We ran HSE on a Si-on-Al substitution adjacent to a native N interstitial in AlN (charge -1, spin 1/2, about C1 symmetry, nucleus: N with 3 Al at 1.84 to 1.95 Å and 1 Si at 1.85 Å, 1.85 Å from the atom with the most spin) (remark: this charge is never the stable one) and found that its ¹⁴N HFC principal value Aii (lowest in magnitude) is 29.9 MHz, its ¹⁴N HFC principal value Aii (second largest in magnitude) is 30.0 MHz, its ¹⁴N hyperfine A-tensor eigenvalue with the largest absolute value is 38.7 MHz and its core spin-polarisation contribution to the ¹⁴N Fermi contact term is -2.17 MHz. We ran HSE on a C-on-B substitution adjacent to a Mg-on-B substitution in h-BN (#194) (at the measured lattice, charge +1, spin 1/2, about C1 symmetry, nucleus: N with 2 B at 1.40 to 1.41 Å and 1 Mg at 1.94 Å, 2.66 Å from the atom with the most spin) and found that its ¹⁴N HFC principal value Aii (lowest in magnitude) is 25.7 MHz, its ¹⁴N HFC principal value Aii (second largest in magnitude) is 27.0 MHz, its ¹⁴N hyperfine A-tensor eigenvalue with the largest absolute value is 67.3 MHz and its core spin-polarisation contribution to the ¹⁴N Fermi contact term is -13.3 MHz. When a Rh interstitial in GaN (charge +2, spin 1/2, about Cs symmetry, nucleus: N with 4 Ga at 1.94 to 2.06 Å and 1 Rh at 2.28 Å, 2.28 Å from the atom with the most spin) is calculated with HSE, the ¹⁴N HFC principal value Aii (lowest in magnitude) is 34.3 MHz, the ¹⁴N HFC principal value Aii (second largest in magnitude) is 34.3 MHz, the ¹⁴N hyperfine A-tensor eigenvalue with the largest absolute value is 49.5 MHz and the core spin-polarisation contribution to the ¹⁴N Fermi contact term is -4.59 MHz.